Simulation summary

BiSbSe3, sheet, +2.4% biaxial strain in its plane by DFT-PBEsol → conduction band minimum below the vacuum level 5.37 eV